Calculated properties

Q: What does rVV10 give for TaNbMo2S8 (Pm) (1 + 1 superlattice)?
A: The bulk modulus K is 55 GPa.

Q: What does rVV10 give for MnFeNi (I4mm) (remark: not the ground state)?
A: The mean atomic volume is 11 Å^3/atom.

Q: What does MACE-MPA-0 (machine-learned potential) give for Fe2CoNi (P4/mmm)?
A: The formation energy is 0.0 eV per atom.

Q: What does rev-vdW-DF2 give for a sheet of PbSe (two layers, turned 180°, Pb over a hollow)?
A: The length of lattice vector a is 4.073 Å, the avg. NN distance r_NN is 2.821 Å, the z_max − z_min of the atomic positions is 5.965 Å and the vertical separation of the two layer centers is 4.407 Å.

Q: What does r²SCAN give for PdPtNi2Ge4 (Pm) (superlattice period 2 + 2) (remark: doubtful: it includes the strain energy of another functional's geometry)?
A: The formation energy is -0.4 eV per atom.

Q: What does HSE06@PBE give for a 2D sheet of PbCl2 (bilayer, 0° twist, Cl atop Pb)?
A: The electron affinity χ is 4.0 eV.

Q: What does r²SCAN give for CsLuSe2 (R-3m)?
A: The mean atomic volume is 31 Å^3/atom.

Task: estimate the PBE+D3(BJ) result for a 2D sheet of ScGaS3.
Answer: length of lattice vector a 3.692 Å, avg. NN distance r_NN 2.337 Å and z_max − z_min of the atomic positions 6.039 Å